Computed values

tetragonal ordered Mg1.5Cd0.5Ag (space group P4/mmm, No. 123) by HSE06 (remark: doubtful: it includes the strain energy of another functional's geometry) → enthalpy of formation -0.19 eV per atom